Calculated properties

We ran r2SCAN+rVV10 on the trigonal Pr2O2Se(01-11)/monoclinic BiVO4(11-1) interface and found that its work of separation W_sep is 0.659 J/m^2, its shortest interatomic distance across the interface is 2.11 angstrom and its interface dipole (ID) is 0.376 eV.
We ran r2SCAN+rVV10 with HSE06 band edges on the tetragonal MnF2(101)/zircon-type HfSiO4(110) interface and found that its E_v(MnF2) - E_v(HfSiO4) is 1.71 eV and its E_c(MnF2) - E_c(HfSiO4) is -0.763 eV.
When the bcc Li(100)/cubic MgAg(100) interface is calculated with r2SCAN+rVV10, the work of separation W_sep is 1.75 J/m^2, the shortest interatomic distance across the interface is 2.65 angstrom and the Φ(Li) − Φ(MgAg) is -1.20 eV.
When the orthorhombic MoO3(100)/rhombohedral Bi2Te2Se(0001) interface is calculated with r2SCAN+rVV10, the work of separation W_sep is 0.262 J/m^2, the shortest interatomic distance across the interface is 3.29 angstrom and the interface dipole (ID) is 1.71 eV.
We ran r2SCAN+rVV10 with HSE06 band edges on layered LiNbO2(0001) covered by hexagonal NbN(10-10) (remark: this method failed a lab check: a barrier's change between two metals on one substrate) and found that its Schottky barrier Φ_n is 2.20 eV and its Schottky barrier Φ_p is 0.160 eV.
We ran r2SCAN+rVV10 on the bcc Li(100)/hexagonal NiAs(10-10) interface, fit 2 and found that its work of separation W_sep is 2.21 J/m^2, its shortest interatomic distance across the interface is 2.32 angstrom and its Φ(Li) − Φ(NiAs) is -1.97 eV.
When the hexagonal WSe2(0001)/hexagonal perovskite Ba5Ta4O15(0001) interface is calculated with r2SCAN+rVV10 with HSE06 band edges, the E_v(WSe2) - E_v(Ba5Ta4O15) is 0.981 eV and the E_c(WSe2) - E_c(Ba5Ta4O15) is -1.95 eV.
When the tetragonal AgGaSe2(101)/TiO2(110) (P4_2/mnm) interface is calculated with r2SCAN+rVV10, the work of separation W_sep is 0.598 J/m^2, the shortest interatomic distance across the interface is 1.94 angstrom and the interface dipole (ID) is 0.600 eV.
We ran r2SCAN+rVV10 with HSE06 band edges on the cubic BaSe(100)/cubic MgTe2(100) interface and found that its E_v(BaSe) - E_v(MgTe2) is 0.453 eV and its E_c(BaSe) - E_c(MgTe2) is 1.38 eV.
We ran DFT-r2SCAN on MoNb on amorphous HfSiO4 (remark: a learned potential made the glass) and found that its work function Φ of the detached electrode is 3.82 eV and its unrelaxed W_sep is 1.68 J/m^2.
When Zr3Ti on amorphous Al2O3 is calculated with DFT-r2SCAN (remark: a learned potential made the glass; this method failed a lab check: effective work function on HfO₂), the effective metal work function is 3.69 eV.
We ran r2SCAN+rVV10 on a two-layer YCI slab and found that its ideal work of separation is 0.243 J/m^2, its interlayer sliding stiffness is 9.27 GPa/nm and its vertical distance between the layers' facing surface atoms is 3.51 angstrom.
When the YF3(111)/RuAl(110) interface is calculated with r2SCAN+rVV10 with HSE06 band edges, the Schottky barrier Φ_n is 3.88 eV.
When the A15 Nb3Au(111)/TiSi2(001) (Fddd) interface is calculated with r2SCAN+rVV10, the work of separation W_sep is 3.73 J/m^2, the shortest interatomic distance across the interface is 2.49 angstrom and the Φ(Nb3Au) − Φ(TiSi2) is 0.285 eV.
When the NaTl-type LiGa(111)/cubic K2O(111) interface, fit 3 is calculated with r2SCAN+rVV10 (remark: this method failed a lab check: work of separation), the work of separation W_sep is 0.831 J/m^2.
We ran r2SCAN+rVV10 on the antifluorite Li2O(111)/hexagonal InGaO3(0001) interface and found that its work of separation W_sep is 0.554 J/m^2, its shortest interatomic distance across the interface is 1.93 angstrom and its interface dipole (ID) is -0.0329 eV.